Calculated properties

SbGaSeTe2 (space group R3m, rhombohedral) / DFT-LDA (remark: without LO-TO splitting) / highest zone-center phonon frequency: 188 cm⁻¹